Within r²SCAN, a (01-12)-oriented surface of Sc4Pd3In in R-3m, no. 166 is found to have an electron work function of 3.35 eV.

Zn16Ga8PO16N7 in Pm, no. 6 (gap: own, wavelength: 589, thickness: 500) was studied in r2SCAN with independent particles and B3LYP's gap, at long wavelengths, where its static refractive index in the independent-particle approximation equals 2.10 and its long-wavelength birefringence in the independent-particle approximation equals 0.032.

Within r²SCAN, a (110)-oriented surface of NiBe3 in I4/mmm, no. 139 (remark: on (110), O next to Be, H to Ni) is found to have a dissociation barrier of adsorbed H2O (r2SCAN) of 0.52 eV and a DFT-r2SCAN transition-state energy for bond cleavage in H2O of -0.22 eV.

Sc2FeSi2 in C2/m, no. 12 was studied in r2SCAN+rVV10, where its bulk modulus equals 112 GPa.

Within r²SCAN, WGa26As27 in F-43m, no. 216 is found to have an E_f of -0.39 eV/atom.

Ag2CdGeSe2S2 in C2, no. 5 was studied in DD-r2SCANH with spin-orbit coupling, where its calculated band-gap energy equals 1.43 eV.

Mg32BC15 in Im-3m was studied in r2SCANh, where its net magnetization equals 0.00 μ_B/atom.

Pt3Ag2 in R-3m, no. 166 was studied in r²SCAN, where its rigidity modulus equals 57 GPa and its modulus of elasticity in tension equals 155 GPa.

Ca on Y's site in YAl7N8 in Cm was studied in r2SCAN, against HSE06's band edges, where its acceptor energy level EA measured from the top of the valence band equals 1.39 eV, its energy separation between the deepest defect level and the nearest band edge equals 1.39 eV, its defect emission peak energy equals 2.42 eV and its defect capture barrier Eb (classical) equals 2.05 eV.

A neutral missing Sb atom (v_Sb) in SbS2 in C2/m, no. 12 (antimony chemical potential at its upper limit) was studied in r2SCAN+rVV10, where its E_form equals 2.11 eV.

NaFe(SeO3)2 in Pna21, no. 33 was studied in r2SCAN+U, where its largest atom-resolved magnetic moment equals 4.02 μB, its volume magnetization μ0M equals 0.00 T and its energy of the lowest non-ferromagnetic order relative to the ferromagnetic state equals -18 meV per magnetic atom.

Within r²SCAN, a (010)-oriented surface of V3CSe in Cmcm, no. 63 is found to have an electron work function of 4.57 eV.

SrCu2Ga2 in I4/mmm, no. 139 was studied in r²SCAN, where its net magnetization equals 0.00 μ_B/atom.

BeP2 in C2/c, no. 15 was studied in a search for surface states (r2SCAN) (remark: may differ on a face or cut of like energy), where its calculated extent of unoccupied surface states into the band gap equals 0.02 eV, its calculated extent of occupied surface states into the band gap equals 0.00 eV and its calculated energy range of the band gap covered by surface states equals 0.02 eV.

KCdI3 in Pnma was studied in HSE, where its calculated band-gap energy equals 3.24 eV.

A (012)-oriented surface of Zr9VO20 in P1, no. 1 was studied in r2SCAN+U, where its surface energy γ equals 1.04 J/m2.

In the lab, Mg2C (Fm-3m) shows a density of 2.503 g/cm³ (cubic). Within r²SCAN, Mg2C in Fm-3m, no. 225 is found to have a calculated density of 2.54 g/cc and a cohesive energy of 3.53 eV/atom.

Within r2SCAN+rVV10, Ca3Hg2Se5 in I-4m2, no. 119 is found to have an E_f of -1.27 eV/atom.

A (131)-oriented surface of BaScCl5 in C2/c, no. 15 was studied in r²SCAN, where its ionisation energy equals 7.61 eV.

Cu2InBSe4 in I-4 was studied in HSE, where its calculated minimum direct band gap equals 1.75 eV and its calculated Eg^SOC equals 1.66 eV.

Within r²SCAN, a (001)-oriented surface of PrScS3 in Pnma, no. 62 is found to have a surface energy γ of 0.81 J/m2.

Within r²SCAN, Y2Au in Pnma is found to have a crystal elongation from the Wulff construction of 1, a flatness of the equilibrium crystal shape of 1.002, an area fraction of the dominant facet family in the Wulff shape of 24 %, a surface energy weighted by Wulff facet area fractions of 1.20 J/m2, a formation energy of a 5-nanometer particle of -0.463 eV/atom and a Wulff crystal sphericity of 0.97.

Within r2SCAN+rVV10, V2Se3S in Pm, no. 6 is found to have an E_f of -0.90 eV/atom.

Within r²SCAN, PuHgBi2 in P4/nmm is found to have a largest atom-resolved magnetic moment of 5.32 μB, a volume magnetization μ0M of 0.00 T, a Fermi-level spin polarization magnitude of 0.00 % and an energy of the lowest non-ferromagnetic order relative to the ferromagnetic state of -16 meV per magnetic atom.